First-principles data

Compound & Symmetry & Functional & Result \\
\hline
K$_{3}$PaO$_{4}$ & Cmmm & HSE06 hybrid DFT & calculated E$_{g}$^dir 4.63 eV; calculated band gap including spin-orbit coupling 4.48 eV; mass per unit volume 4.68 g cm⁻³; ΔE vs. competing phases 28 meV/atom \\
CaAgF$_{4}$ & I4/mcm & HSE06 hybrid DFT & calculated E$_{g}$^dir 3.22 eV; calculated band gap including spin-orbit coupling 3.16 eV \\